At the PET-OMAD-S (machine-learned potential) level, the cesium lanthanum titanium oxide CsLaTi$_2$O$_6$ (P4/mmm) shows an average volume per atom of 12.5 Å^3/atom.
According to DFT-r2SCAN, Pd2BiTe (P-6m2) (-1.2% uniaxial strain along [1-100]) has an average volume per atom of 22.2 Å^3/atom.